Calculated properties

- orthorhombic CTa₃ in Cmcm, #63: BLYP density of states within about 0.2 eV of the Fermi energy 0.474 states/eV per atom
- tetragonal S₂Sb₃ in I4/mmm, #139: r2SCAN+rVV10 density of states within about 0.2 eV of the Fermi energy 0.473 states/eV per atom
- orthorhombic PtSi₄ in Ccce, #68: SCAN density of states within about 0.2 eV of the Fermi energy 0.086 states/eV per atom
- hexagonal N₅Nb₂Ta₂V in P6̄m2, #187, biaxially strained by +3% in the (0001) plane: WC density of states within about 0.2 eV of the Fermi energy 0.139 states/eV per atom
- tetragonal CuFeIr₆ in P4/mmm, #123: SOGGA density of states within about 0.2 eV of the Fermi energy 1.389 states/eV per atom, spin polarization near the Fermi level 18.97 %, max. atomic spin moment ms 1.800 μ_B
- monoclinic Hf₂S₂Se₄Ta in Cm, #8: HSE06+D3(BJ) density of states within about 0.2 eV of the Fermi energy 0.309 states/eV per atom
- orthorhombic BGaSb₂ in Aem2, #39: vdW-DF-cx density of states within about 0.2 eV of the Fermi energy 0.312 states/eV per atom
- hexagonal VS (vanadium monosulfide) in P6₃mc, #186: PBEsol density of states within about 0.2 eV of the Fermi energy 0.807 states/eV per atom, Fermi velocity averaged over the Fermi surface 2.686 10⁵ m/s, spin polarization near the Fermi level -34.50 %, max. atomic spin moment ms 1.939 μ_B, ΔE relative to Pnma 537.6 meV/atom
- cubic Cr₂Ti in Fd3̄m, #227, +1.2% strain applied along the [111] axis: r2SCAN (remark: doubtful: the k-mesh, or the interpolation on it, may be too coarse) density of states within about 0.2 eV of the Fermi energy 0.500 states/eV per atom
- monoclinic I₄LiMn in P2/m, #10: HSE06 density of states within about 0.2 eV of the Fermi energy 0.158 states/eV per atom, spin polarization near the Fermi level 96.49 %, max. atomic spin moment ms 4.277 μ_B
- orthorhombic In₃Ni₅ in Cmmm, #65, biaxially strained by +1.6% in the (010) plane: HSE06 (remark: doubtful: the k-mesh, or the interpolation on it, may be too coarse) density of states within about 0.2 eV of the Fermi energy 0.394 states/eV per atom
- hexagonal palladium silicide, biaxially strained by -3% in the (112̄0) plane: PBEsol density of states within about 0.2 eV of the Fermi energy 0.198 states/eV per atom, strain-induced change in total energy 14.09 meV/atom, average in-plane stress (σxx + σyy)/2 (tensile > 0) -5.383 GPa